NF₃ adsorption complex on an isolated two-dimensional WS₂ single layer, non-dissociative adsorption, θ = 0.72 nm⁻²
functional: r²SCAN+rVV10
minimum non-bonding separation of adsorbate N from surface S: 3.30 angstrom
largest F-N bond length change upon adsorption: 0.001 angstrom